DFT-r2SCAN run on Mo (space group No. 229), ordered substitutional alloy with Cr occupying 1/16 of the Mo sites, charge-neutral Mo₁₅Cr cell with Pm-3m symmetry, uniaxial tensile loading along [100], all other stress components relaxed to zero (remark: run without spin, though a magnetic state lies lower at the highest stress) finished: [010] lateral strain at a longitudinal tensile strain of 12.5% = -3.3 %, [010] lateral strain at a longitudinal tensile strain of 13.8% = -3.8 %, [010] lateral strain at a longitudinal tensile strain of 15% = -4.3 %